{"formula": "ZrOs2/H-terminated diamond(001) interface", "xc": "r2SCAN with HSE06 band edges", "remark": "this method failed its lab check", "n-type Schottky barrier height [eV]": 3.64, "p-type Schottky barrier height [eV]": 1.66}
{"formula": "amorphous La0.6Zr0.4O1.46N0.16 on GaN", "xc": "r2SCAN with hybrid band edges", "remark": "a learned potential made the glass; this method failed a lab check: barrier for electrons", "conduction band offset of the insulator with respect to the semiconductor [eV]": 1.576}
{"formula": "cubic Co(111)/rhombohedral MoS2(0001) interface", "xc": "r2SCAN+rVV10 with HSE06 band edges", "remark": "this method failed a lab check: a barrier's change between two metals on one substrate", "n-type Schottky barrier height [eV]": 0.63, "p-type Schottky barrier height [eV]": 0.78, "experiment": "Co on MoS2: Schottky barrier for electrons 38 meV (monolayer, flatband barrier, direct contact without hBN)"}
{"formula": "Be(0001)/Sc2O3(110) interface", "xc": "r2SCAN+rVV10 with HSE06 band edges", "n-type Schottky barrier height [eV]": 2.24}
{"formula": "cubic Yb(100)/rhombohedral RbLaO2(10-14) interface", "xc": "r2SCAN+rVV10 with HSE06 band edges", "remark": "this method failed a lab check: a barrier's change between two metals on one substrate", "n-type Schottky barrier height [eV]": 0.05, "p-type Schottky barrier height [eV]": 4.70}
{"formula": "ScIr on GaAs(001)", "xc": "r2SCAN with HSE06 band edges", "remark": "this method failed its lab check", "n-type Schottky barrier height [eV]": 0.49, "p-type Schottky barrier height [eV]": 0.74}
{"formula": "cubic LaS(100)/cubic BN(100) interface", "xc": "r2SCAN+rVV10 with HSE06 band edges", "remark": "this method failed a lab check: a barrier's change between two metals on one substrate", "n-type Schottky barrier height [eV]": 2.50, "p-type Schottky barrier height [eV]": 3.29}
{"formula": "I4/m Ti5Se4(110) on P63/mmc InSe(0001)", "xc": "r2SCAN+rVV10 with HSE06 band edges", "remark": "this method failed a lab check: a barrier's change between two metals on one substrate", "n-type Schottky barrier height [eV]": -0.35, "p-type Schottky barrier height [eV]": 1.48}
{"formula": "Y0.8Ta0.2O1.7/4H-SiC heterojunction", "xc": "r2SCAN with hybrid band edges", "remark": "a learned potential made the glass; this method failed a lab check: barrier for electrons", "conduction band offset of the insulator with respect to the semiconductor [eV]": 0.069}
{"formula": "Ga0.7Nb0.3O1.8/monolayer MoS2 heterojunction", "xc": "r2SCAN with hybrid band edges", "remark": "a learned potential made the glass; this method failed its lab check", "conduction band offset of the insulator with respect to the semiconductor [eV]": 1.098, "valence band offset of the semiconductor with respect to the insulator [eV]": 2.716}
{"formula": "TiSi2(001) [Fddd]/cubic Rb2PbCl6(111) interface", "xc": "r2SCAN+rVV10 with HSE06 band edges", "remark": "this method failed a lab check: a barrier's change between two metals on one substrate", "n-type Schottky barrier height [eV]": -0.40, "p-type Schottky barrier height [eV]": 2.68}
{"formula": "N substituting for Si at the MoSi2(001)/Si(110) interface", "case": "areal density 1.59 × 10¹⁴ cm⁻²", "xc": "r2SCAN meta-GGA", "remark": "another sort of site lies lower; a lone dopant may differ; an idealized interface; this method failed its lab check", "electron Schottky barrier height [eV]": 0.59, "Φ_Bp [eV]": 0.19}
{"formula": "cubic ScAl3(100)/orthorhombic SrBi2Ta2O9(100) interface", "xc": "r2SCAN+rVV10 with HSE06 band edges", "remark": "this method failed a lab check: a barrier's change between two metals on one substrate", "n-type Schottky barrier height [eV]": 1.15, "p-type Schottky barrier height [eV]": 2.59}
{"formula": "Dy0.9Si0.1O1.33N0.15/4H-SiC heterojunction", "xc": "r2SCAN with hybrid band edges", "remark": "a learned potential made the glass; this method failed a lab check: barrier for electrons; 4f levels left out", "conduction band offset of the insulator with respect to the semiconductor [eV]": 0.303}
{"formula": "Pm-3m LaB6(111) on P63/m Ba4Ta2O9(0001)", "xc": "r2SCAN+rVV10 with HSE06 band edges", "remark": "this method failed a lab check: a barrier's change between two metals on one substrate", "n-type Schottky barrier height [eV]": 2.17, "p-type Schottky barrier height [eV]": 3.43}
{"formula": "RhSn2/InAlP2(110) interface", "xc": "r2SCAN with HSE06 band edges", "remark": "this method failed its lab check", "n-type Schottky barrier height [eV]": 1.12, "p-type Schottky barrier height [eV]": 1.11}
{"formula": "Fm-3m ZrN(100) on I41/amd ZrSiO4(110)", "xc": "r2SCAN+rVV10 with HSE06 band edges", "remark": "this method failed a lab check: a barrier's change between two metals on one substrate", "n-type Schottky barrier height [eV]": 1.29, "p-type Schottky barrier height [eV]": 5.20}
{"formula": "hexagonal Pt2B(10-10)/monoclinic ScAl3N4(010) [wurtzite (11-20)] interface", "xc": "r2SCAN+rVV10 with HSE06 band edges", "remark": "this method failed a lab check: a barrier's change between two metals on one substrate", "n-type Schottky barrier height [eV]": 2.28, "p-type Schottky barrier height [eV]": 2.76}
{"formula": "Hf0.5Zr0.5O1.71N0.19/4H-SiC heterojunction", "xc": "r2SCAN with hybrid band edges", "remark": "a learned potential made the glass; this method failed a lab check: barrier for electrons", "conduction band offset of the insulator with respect to the semiconductor [eV]": 0.211}
{"formula": "Ca(111) on Y2Si2O7(111) (thortveitite structure)", "xc": "r2SCAN+rVV10 with HSE06 band edges", "n-type Schottky barrier height [eV]": 0.80}
{"formula": "monoclinic Nb2Se3(10-1)/rhombohedral BaTiF6(10-10) interface", "xc": "r2SCAN+rVV10 with HSE06 band edges", "remark": "this method failed a lab check: a barrier's change between two metals on one substrate", "n-type Schottky barrier height [eV]": 0.64, "p-type Schottky barrier height [eV]": 6.00}
{"formula": "Nb(110)/Y2SiO5(−111) interface", "xc": "r2SCAN+rVV10 with HSE06 band edges", "n-type Schottky barrier height [eV]": 2.19}
{"formula": "monolayer MoSe2 on a Pb(110) electrode", "xc": "r2SCAN+rVV10 with HSE06 band edges", "remark": "this method failed a lab check: a barrier's change between two contacts, against spectra", "n-type Schottky barrier height [eV]": 0.482, "p-type Schottky barrier height [eV]": 1.323}
{"formula": "ZrNi/c-BN(110) interface", "xc": "r2SCAN with HSE06 band edges", "remark": "this method failed its lab check", "n-type Schottky barrier height [eV]": 3.08, "p-type Schottky barrier height [eV]": 2.70}
{"formula": "V3B2/BeTe(110) interface", "xc": "r2SCAN with HSE06 band edges", "remark": "this method failed its lab check", "n-type Schottky barrier height [eV]": 1.24, "p-type Schottky barrier height [eV]": 1.17}
{"formula": "AuCu3 on Si(111)", "xc": "r2SCAN with HSE06 band edges", "remark": "this method failed its lab check", "n-type Schottky barrier height [eV]": 0.80, "p-type Schottky barrier height [eV]": 0.32}
{"formula": "Im-3m Cs(100) on F-43m InP(110)", "xc": "r2SCAN+rVV10 with HSE06 band edges", "remark": "this method failed a lab check: a barrier's change between two metals on one substrate", "n-type Schottky barrier height [eV]": -0.01, "p-type Schottky barrier height [eV]": 1.40}
{"formula": "Lu/AlAs(110) interface", "xc": "r2SCAN with HSE06 band edges", "remark": "this method failed a lab check: a barrier's change between two contacts on one III–V crystal; this method failed a lab check: a barrier's change between two nitrides or other such compounds on Si or Ge", "n-type Schottky barrier height [eV]": 0.55, "p-type Schottky barrier height [eV]": 1.44}
{"formula": "Hf2Ga/AlGaN2(10-10) interface", "xc": "r2SCAN with HSE06 band edges", "remark": "this method failed its lab check", "n-type Schottky barrier height [eV]": 1.13, "p-type Schottky barrier height [eV]": 3.05}
{"formula": "orthorhombic TaB(010)/tetragonal HfO2(001) interface", "xc": "r2SCAN+rVV10 with HSE06 band edges", "remark": "this method failed a lab check: a barrier's change between two metals on one substrate", "n-type Schottky barrier height [eV]": 1.85, "p-type Schottky barrier height [eV]": 4.45}
{"formula": "hexagonal Zn(0001)/cubic ScPtSb(110) interface", "xc": "r2SCAN+rVV10 with HSE06 band edges", "remark": "this method failed a lab check: a barrier's change between two metals on one substrate", "n-type Schottky barrier height [eV]": 0.72, "p-type Schottky barrier height [eV]": 0.05}
{"formula": "Rh(001)/tetragonal zirconia-type HfO2(101) interface", "xc": "r2SCAN+rVV10 with HSE06 band edges", "n-type Schottky barrier height [eV]": 2.88}